Calculated properties

crystal & space group & case & theory & Bader charge of Se (ground state) [e] \\
\hline
2H-MoS2 & P63/mmc & Se on S's site next to Se on S's site, 2H polytype, at the measured lattice, charge 0, atom: Se with 3 Mo at 2.51 Å and 6 S at 3.19 Å, part of the defect & r²SCAN & -0.42 \\